First-principles data

| compound | case | theory | remark | result |
|---|---|---|---|---|
| gaseous SiH3OO | name: silylperoxyl radical | PBE0-D3(BJ)//ωB97X-D3(BJ) | the ion is at best metastable | adiabatic ionization potential 9.36 eV |
| gaseous c-Si5H10 | name: cyclopentasilane | r2SCAN-D4//ωB97X-D3(BJ) | - | adiabatic ionization potential 8.63 eV |
| gaseous In(NEtMe) | name: (ethylmethylamido)indium | ωB97M-V//ωB97X-D3(BJ) | not checked against measurements | adiabatic ionization potential 6.80 eV |
| gaseous AlH(iPr) | name: hydrido(isopropyl)aluminium | B2GP-PLYP-D3(BJ)//ωB97X-D3(BJ) | - | adiabatic ionization potential 6.39 eV |
| gaseous C6F14 | name: perfluorohexane | r2SCAN-D4//ωB97X-D3(BJ) | - | adiabatic ionization potential 10.82 eV |
| gaseous IrFCl3 | name: trichlorofluoroiridium | r2SCAN-D4//ωB97X-D3(BJ) | not checked against measurements | adiabatic ionization potential 9.90 eV; EA_vert 3.87 eV; adiabatic EA 4.02 eV; first VDE of the corresponding monoanion 4.14 eV |
| gaseous LaCl(SMe) | name: chloro(methanethiolato)lanthanum | ωB97M-V//ωB97X-D3(BJ) | not checked against measurements | adiabatic ionization potential 5.47 eV |
| gaseous CH3N(CH)CH3 | - | ωB97M-V//ωB97X-D3(BJ) | not checked against measurements | adiabatic ionization potential 7.53 eV |
| gaseous ZnMeF | name: fluoro(methyl)zinc | r2SCAN-D4//ωB97X-D3(BJ) | not checked against measurements | adiabatic ionization potential 10.58 eV |
| gaseous Co(tmeda) | name: (tetramethylethylenediamine)cobalt | PBE0-D3(BJ)//ωB97X-D3(BJ) | not checked against measurements; a ground state's spin is unsure | adiabatic ionization potential 4.38 eV; adiabatic electron affinity (anion is a weakly bound complex of fragments) 0.17 eV |
| gaseous BMe2(NSi2H6) | name: (disilylamino)dimethylborane | CCSD(T)//ωB97X-D3(BJ) | not checked against measurements | adiabatic ionization potential 9.04 eV |
| gaseous SbHEt | name: ethylhydridoantimony | ωB97M-V//ωB97X-D3(BJ) | not checked against measurements | adiabatic ionization potential 7.70 eV |
| gaseous BCl(Me-amd) | name: chloro(N,N'-dimethylacetamidinato)boron | ωB97M-V//ωB97X-D3(BJ) | not checked against measurements | adiabatic ionization potential 5.34 eV |
| gaseous CrI3 | name: chromium triiodide | ωB97M-V//ωB97X-D3(BJ) | not checked against measurements | adiabatic ionisation energy to the rearranged cation 8.76 eV; adiabatic EA 4.27 eV |
| gaseous TaCl5(SMe2) | name: pentachloro(dimethyl sulfide)tantalum | ωB97M-V//ωB97X-D3(BJ) | not checked against measurements; DFT may falsely share the charge between the ion's pieces | adiabatic IP (cation fragments into a weakly bound complex) 8.95 eV |
| gaseous GeCl3(OSiH3) | name: trichloro(siloxy)germane | B2GP-PLYP-D3(BJ)//ωB97X-D3(BJ) | not checked against measurements; the ion is at best metastable | adiabatic ionization potential 10.47 eV |
| gaseous WSCl2 | name: dichlorosulfidotungsten | B2GP-PLYP-D3(BJ)//ωB97X-D3(BJ) | not checked against measurements; a ground state's spin is unsure | adiabatic ionization potential 8.13 eV; EA_vert 2.00 eV; adiabatic EA 2.04 eV; first VDE of the corresponding monoanion 2.12 eV |
| gaseous BClBr | name: bromochloroboron | PBE0-D3(BJ)//ωB97X-D3(BJ) | - | adiabatic ionization potential 7.32 eV |
| gaseous Mo(N2) | name: (dinitrogen)molybdenum | B2GP-PLYP-D3(BJ)//ωB97X-D3(BJ) | not checked against measurements | adiabatic ionization potential 6.28 eV; EA_vert 0.54 eV; adiabatic EA 0.56 eV; first VDE of the corresponding monoanion 0.57 eV |
| gaseous (CH3)2NCHCH2N(CH3)2 | - | ωB97M-V//ωB97X-D3(BJ) | not checked against measurements | adiabatic ionization potential 5.12 eV |
| gaseous WF4(OtBu) | name: (tert-butoxo)tetrafluorotungsten | ωB97M-V//ωB97X-D3(BJ) | not checked against measurements | adiabatic IP (cation fragments into a weakly bound complex) 7.10 eV |
| gaseous BMeCl | name: chloro(methyl)boron | PBE0-D3(BJ)//ωB97X-D3(BJ) | - | adiabatic ionization potential 6.75 eV |
| gaseous Fe(CO)2(NO)2 | name: dicarbonyldinitrosyliron | B2GP-PLYP-D3(BJ)//ωB97X-D3(BJ) | not checked against measurements | adiabatic ionization potential 7.42 eV; EA_vert 0.76 eV; adiabatic EA 1.94 eV |
| gaseous SiH2(SiMe3) | name: dihydrido(trimethylsilyl)silicon | r2SCAN-D4//ωB97X-D3(BJ) | - | adiabatic ionization potential 7.24 eV |